First-principles data

Formula  Symmetry  Functional  Result
intermetallic Pd5Zn2Al  I4/mmm  DFT-r2SCAN  electronic density of states at the Fermi level N(EF) 0.30 per eV per atom
Hf4AlGeC2  P-6m2  DFT-r2SCAN  bulk modulus B0 154 GPa